We ran r²SCAN with HSE06 band edges on Al at the Si position in monoclinic Ba2ZnSi2O7 (C2/c) (remark: further charges may be stable) and found that its number of singly occupied orbitals in the 0 charge state is 1 and its number of singly occupied orbitals in the -1 charge state is 0.00.

We ran r²SCAN with HSE06 band edges on La at the Sr position in monoclinic Sr2Zr3O8 (C2/m) (remark: further charges may be stable) and found that its number of singly occupied orbitals in the +1 charge state is 0.00 and its number of singly occupied orbitals in the 0 charge state is 1.

When Sc on Hf's site in Ag2HfF6 (P-62m) is calculated with r²SCAN with HSE06 band edges (remark: further charges may be stable), the number of singly occupied orbitals in the 0 charge state is 1 and the number of singly occupied orbitals in the -1 charge state is 0.00.

We ran r²SCAN with HSE06 band edges on antisite Nb on the In sublattice in monoclinic InNbO4 (C2/m) and found that its number of singly occupied orbitals in the +2 charge state is 0.00, its number of singly occupied orbitals in the +1 charge state is 1, its number of singly occupied orbitals in the 0 charge state is 2 and its number of singly occupied orbitals in the -1 charge state is 3.